Calculated properties

HfO2 in non-crystalline form, reaction Hf-O + HCl → Hf-Cl + H-O of one molecule with one Hf-O bond, product of attack at the Hf of one HfO7 unit, on a typical 2.1 Å bond whose leaving O was shared by 3 Hf at 110° and 118° to it by r²SCAN+rVV10 (remark: a learned potential made the glass; other bonds change too; the molecule falls apart with no barrier; the attacked bond doesn't fully break) => distance from the attacked Hf to the leaving O 2.30 Å, distance from the attacked Hf to the molecule's Cl 2.75 Å, distance from the molecule's Cl to the transferred H 4.03 Å, distance from the leaving O to the transferred H 0.98 Å